Simulation summary

| crystal | system | functional | remark | result |
|---|---|---|---|---|
| amorphous In-Zn oxide (In:Zn = 1:5) | O atom (bonded to 1 In and 2 Zn; to 1 In and 3 Zn without the defect; 1.52 Å from the defect) at interstitial H (charge -1; as a hydroxyl; nearest metals Zn at 2.4 Å, Zn at 2.5 Å, Zn at 2.5 Å, Zn at 2.6 Å and Zn at 2.7 Å) | LAK on r2SCAN geometries | such values missed their lab check; a learned potential made the glass; metals trap two of the electrons, and in HSE06 such forms are almost never as stable as charge +1; includes a lasting rearrangement of the glass; the sign means little, as η is near 1 | ¹⁷O quadrupole coupling C_Q (eQV_zz/h) -3.04 MHz |
| parallel-stacked bilayer GaS in the AbbA BccB configuration | stacking listed bottom to top, anions in uppercase, under an out-of-plane electric field D/ε0, positive pointing up, fixed atomic positions | r2SCAN+rVV10 | not checked against measurements | calculated E$_{g}$ at -2 V/nm 2.243 eV; calculated E$_{g}$ at -1 V/nm 2.337 eV; calculated E$_{g}$ at -0.4 V/nm 2.373 eV; calculated E$_{g}$ at 0 V/nm 2.380 eV; calculated E$_{g}$ at 0.4 V/nm 2.370 eV; calculated E$_{g}$ at 1 V/nm 2.333 eV |
| Zn–Ge pair (neutral atoms, isolated) | lowest electronic state found, head-on collision, vs. center-of-mass energy | scalar-relativistic PBE0 | not checked against measurements | closest-approach distance at 1000 eV 0.569 angstrom; closest-approach distance at 3000 eV 0.3962 angstrom |
| reaction Ti(Cp)* + H* → Ti* + CpH* on Si-terminated TiSi(210) (axes b < c < a) | - | harmonic transition-state theory on r2SCAN+rVV10//rev-vdW-DF2 | the same calculation in rev-vdW-DF2 missed its lab check on barriers; a lower minimum lies just before the saddle; only an estimate, as no saddle converged | log10 of the forward rate coefficient in s⁻¹ per surface site at 200 °C, for unit coverages of the reactants -19.4; log10 of the forward rate coefficient in s⁻¹ per surface site at 300 °C, for unit coverages of the reactants -13.6; log10 of the forward rate coefficient in s⁻¹ per surface site at 400 °C, for unit coverages of the reactants -9.5 |
| gas-phase reaction Si(CH3)3(N(CH3)2) + Si(OCH3)(OSiH3)3 → Si(CH3)3(OCH3) + Si(OSiH3)3(N(CH3)2) | second reactant: a molecular model of a methoxy group; surface modeled: silica | ωB97X-D3(BJ) | - | Si–O internuclear separation for the new bond in the first-listed product 1.66 angstrom; MBO of the newly formed Si–O bond in product 1 1.12; Si Hirshfeld charge (first product) 0.43 e; Si-N bond length in the second product (bond formed by the reaction) 1.69 angstrom; BO_Mayer(Si–N) of the new bond in product 2 1.21; Hirshfeld net atomic charge on the silicon atom at the site of reaction in the second product 0.57 e |
| (0001)-oriented wurtzite Al$_{0.67}$Sc$_{0.33}$N between short-circuited nitrogen-terminated TaN(111) electrodes | 8-cation-layer film, minority cations ordered in zigzag chains, NaCl-type TaN electrodes strained to the film's lattice, monodomain, sharp interfaces | LDA on r2SCAN+rVV10 geometries | the same calculation in r2SCAN+rVV10 missed its lab check; the electrode is strained by up to 5.4%; an electrode reconstructed; includes any change in the interface's bonding | electron barrier with polarization pointing away from the electrode minus that with it pointing toward the electrode 0.07 eV |
| TiN(100) surface, no adsorbates or surface termination groups | reaction RuO4 → RuO3* + O* (dissociative adsorption), 1.16 nm² surface cell | rev-vdW-DF2//r2SCAN+rVV10 | not checked against measurements | reaction energy at the most stable site found, from separated reactants to product -6.48 eV |
| atomic nitrogen (one atom) on free-standing pristine ML 1H-WS$_{2}$ | where the atom lands | rev-vdW-DF2 on r2SCAN+rVV10 geometries | - | net spin moment 1 μB |
| GaF3(01-12) with one added GaF3 unit | reaction Ga(CH3)2* + F* + Al(CH3)3(g) → Ga(CH3)3* + AlF(CH3)2(g) at the added Ga atom (originally bonded to 6 F), 2.01 nm² cell | HSE06-D3(BJ)//r2SCAN+rVV10 | not checked against measurements; a state may be metastable | ΔE$_{uptake}$ of the ligand -0.17 eV |
| Nb on Hf's site in a stack of monoclinic HfO2(010) between TiN(001) electrodes with 3.7 more O per nm² | 2.9 Å from the electrode's outer plane at interface 1, at a site bonded to 6 O, 9.4×10¹³ per cm² | DFT (PBEsol) | one site in one model; not checked against measurements | formation energy at the electrode's Fermi level (against bcc Nb and hcp Hf) 2.39 eV |
| O interstitial in amorphous In-Ga-Zn-O (In:Ga:Zn = 5:1:3) | site with a peroxide configuration at q = 0, O–Zn = 1.97 Å and O–In = 2.35 Å on one O, O–In = 2.11 and 2.16 Å on the other | DFT (r2SCAN) | a learned potential made the glass; not checked against measurements, and a related check on crystals missed; a single hole may be bound too weakly; one site in one model | effective two-electron correlation energy (U_eff) 0.21 eV |
| clean Mo(110) | bis(ethylbenzene)molybdenum adsorbed on a full inhibitor layer of butanethiol (bound by BuSH → C4H9S* + ½ H2; 5.9 per nm²), 1.54 nm² supercell | rev-vdW-DF2//r2SCAN+rVV10 | not checked against measurements; a structure isn't fully relaxed | energy change on adsorption of the intact molecule (negative if bound) -0.40 eV |